| Formula | Functional | Remark | Ec − EF at the interface [eV] | EF − Ev at the interface [eV] |
|---|---|---|---|---|
| Ti5Si3/ZnS(110) metal-semiconductor junction | r2SCAN with HSE06 band edges | this method failed a lab check: a barrier's change between two contacts on one III–V crystal; this method failed a lab check: a barrier's change between two nitrides or other such compounds on Si or Ge | 1.18 | 2.18 |
| V3Si/CdSe(0001) metal-semiconductor junction | r2SCAN with HSE06 band edges | this method failed a lab check: a barrier's change between two contacts on one III–V crystal; this method failed a lab check: a barrier's change between two nitrides or other such compounds on Si or Ge | -0.30 | 1.72 |
| Zr3Cu4Si2/diamond(110) metal-semiconductor junction | r2SCAN with HSE06 band edges | this method failed its lab check | 4.29 | 1.01 |
| P-6m2 WC(10-10) on Fd-3m ZnRh2O4(110) | r2SCAN+rVV10 with HSE06 band edges | this method failed a lab check: a barrier's change between two metals on one substrate | 1.47 | 1.47 |
| Nb3In on AlN(0001) | r2SCAN with HSE06 band edges | this method failed its lab check | 2.47 | 3.14 |
| WNi4/AlP(001) metal-semiconductor junction | r2SCAN with HSE06 band edges | this method failed its lab check | 0.66 | 1.59 |
| TaNi2Ga on AlP(001) | r2SCAN with HSE06 band edges | this method failed its lab check | 0.77 | 1.49 |
| monolayer PtSe2 on RuAl(110) | r2SCAN+rVV10 with HSE06 band edges | the sheet didn't stay whole; this method failed a lab check: a barrier's change between two contacts, against spectra | 1.118 | 0.623 |
| delafossite PtCoO2(0001) contact on trigonal HfSe2(0001) | r2SCAN+rVV10 with HSE06 band edges | this method failed a lab check: a barrier's change between two metals on one substrate | 0.20 | 0.80 |
| Hf5Si3/Ge(001) metal-semiconductor junction | r2SCAN with HSE06 band edges | - | 0.41 | 0.24 |
| NbAl3/SiGe(001) metal-semiconductor junction | r2SCAN with HSE06 band edges | this method failed its lab check | 0.45 | 0.58 |
| CoSi2/O-terminated diamond(111) metal-semiconductor junction | r2SCAN with HSE06 band edges | this method failed its lab check | 2.55 | 2.75 |